DFT results

Formula & Symmetry & Case & Method & Remark & Result & experiment \\
\hline
tetragonal Ni2Co5Fe2Si & P4/mmm, no. 123 & (1 1 0) facet, 3.5 Å slab & PBEsol+DMFT & - & calculated Eg 0.00 eV & - \\
rhombohedral SnIn2MnO6 & R-3, no. 148 & neutral indium vacancy, 30-site supercell & r2SCAN meta-GGA & not the ground state & DOS within ~0.4 eV of EF 0.029 states/eV per atom; spin polarisation near the Fermi level 99.66 %; cell spin magnetic moment 12 Bohr magnetons; max. atomic spin moment ms 4.473 Bohr magnetons & - \\
orthorhombic RhIr2Cr & Ama2, no. 40 & - & r²SCAN+rVV10 & doubtful: it includes the strain energy of another functional's geometry & E_f -0.18 eV atom⁻¹ & - \\
monoclinic ordered CdS0.75Se0.25 & C2/m, no. 12 & (0 1 0) facet, 9.6 Å slab & DFT-LDA & - & workfunction 5.24 eV & - \\
tetragonal YGe2TaO8 & I-4m2, no. 119 & sulfur incorporated on the oxygen sublattice (site 1 of 2), 12.5% S doping & GGA-PBEsol & - & median ħω of optical transitions 7.024 eV & - \\
tetragonal Ag8As & I4/mmm, no. 139 & platinum incorporated on the silver sublattice (next to 11 Ag and 1 As), site fraction 1/24 & TM & - & DOS within ~0.4 eV of EF 0.307 states/eV per atom & - \\
hexagonal zinc telluride & P6_3mc, no. 186 & (10-10) facet, 11.1 Å slab & r2SCAN meta-GGA & - & γ_surf 0.38 J/m^2 & ZnTe (F-43m): surface energy = 0.56 J/m² ((110) face, fracture energy, fracture experiments) \\
V5Al & Cmmm & - & r²SCAN+D3(BJ) & - & cell volume per atom 13.3 Å³/atom & - \\